Computed values

compound	symmetry	method	density [g/cm³]	energy above competing phases [meV/atom]	cohesive energy [eV/atom]	states at Fermi level [per eV per atom]
NbRuGe	No. 62	r2SCAN	9.54	12	6.00	0.73